Calculated properties

At the LAK on r2SCAN geometries level, an H atom (neighbours Ga at 1.54 Å (which has 3 O), In at 2.32 Å (6 O); nearest O at 2.41 and 2.46 Å) at interstitial H (charge -1; as H on metal; nearest metals Ga at 1.5 Å, In at 2.3 Å, In at 2.9 Å, In at 3.1 Å and In at 3.3 Å) in amorphous In-Ga-Zn oxide (In:Ga:Zn = 2:1:1) (remark: such values missed their lab check, which had only other elements; a learned potential made the glass; usually not the lowest form at this charge; includes a lasting rearrangement of the glass) shows a ²H quadrupole coupling constant C_Q of 0.087 MHz and an asymmetry parameter of the nuclear quadrupole interaction of 0.17.